First-principles data

[DD-PBE0 on HSE06 geometries] monoclinic ZrO2 [P21/c], La on Zr's site next to interstitial H, charge +1, spin 1/2, about C1 symmetry, nucleus: Zr with 7 O at 2.01 to 2.37 Å, 2.13 Å from the atom with the most spin (remark: a lower, rearranged state exists; the isotropic part lacks core polarization): axial hyperfine parameter b of ⁹¹Zr (defined by A∥ = a + 2b) = -1.24 MHz